First-principles data

According to HSE, ZnMn2Cl6 (space group C2/c) has a sizes of the largest moments within atomic spheres (Mn) of 4.40 μB.